When the reaction [CH3O3S]* + MoCl5 → Cl* + [CH3O3S]MoCl4* at a full inhibitor layer of methanesulfonic acid (bound by MeSO3H → CH3SO3* + ½ H2; 6.1 per nm²), less one molecule per cell, on bare W(110) slab (1.48 nm² surface unit cell) is calculated with r2SCAN+rVV10 (remark: the reference layer relaxed to a lower form), the atoms-in-molecules (AIM) charge of the reacting W atom at the transition state is 0.22 e, the atoms-in-molecules (AIM) charge of the reacting O atom at the transition state is -1.40 e, the atoms-in-molecules (AIM) charge of the reacting Mo atom at the transition state is 1.87 e and the atoms-in-molecules (AIM) charge of the reacting Cl atom at the transition state is -0.56 e.